amorphous SiO2 with 4.1 OH/nm², reaction C6H15Si* + H2 → C6H16Si + H* at a full inhibitor layer of butyl(dimethylamino)dimethylsilane (bound by SiMe2(nBu)(NMe2) + H* → SiC6H15* + C2H7N; 2.1 per nm²), surface cell area 1.45 nm², p = 10 Pa by transition-state theory on ωB97M-V//r2SCAN+rVV10 (remark: r2SCAN+rVV10 missed its lab check on layers' densities and losses; one patch of a glass that a learned potential made; the slab has a lower form) → Arrhenius activation energy referenced to the adsorbed state at 250 °C 2.68 eV, decadic logarithm of the rate coefficient in s⁻¹ for reaction out of the adsorbed state at 250 °C -14.5, lg(k_rev/s⁻¹), T = 250 °C -0.5, lg of the reactive collision probability at the surface at 250 °C -28.9